Computed values

## MnRh3Sc2 [P-3m1]
DFT-LDA results
remark: doubtful: it includes the strain energy of another functional's geometry
formation energy: -0.65 eV per atom

## GeSiTi [Fdd2], +3% uniaxial strain along [100], other dimensions held
GGA-PBEsol results
remark: doubtful
energy relative to the unstrained cell: 9.911 meV/atom

## AuIO2Pb2 [R-3m]
MGGAC results
computed smallest direct gap: 2.144 eV

## Al2In2NSb3 [Pmm2]
GGA-PBEsol results
formation energy: -0.09 eV per atom

## KLuO2 [P6_3/mmc]
HSE06+BSE results
refractive index at 589 nm with excitons: 1.944

## S2SeTeZn4 [Pm], -0.8% biaxial strain in the (001) plane
r²SCAN results
volume: 22.3 Å³ per atom

## CdN2Zr [P3m1]
BLYP results
computed band gap: 1.10 eV

## Se6V2Zr [P-31m]
PBEsol+SOC results
computed band gap: 0.00 eV